Formula	Symmetry	Case	Functional	Remark	Rh-rich activation energy for diffusion via equilibrium vacancies [eV]	Al-rich activation energy for diffusion via equilibrium vacancies [eV]
RhAl (rhodium aluminide)	Pm-3m	scandium diffusion via vacancies, substitutional on the Rh site, paired with a Rh vacancy, chemical potentials limited by the elemental phases or spontaneous vacancy formation, competing compounds neglected	RPBE on r²SCAN geometries	the same calculation in r2SCAN missed its lab check; may not be converged with the cell's size; an upper bound; diffusion in real samples may be far faster	4.73	3.14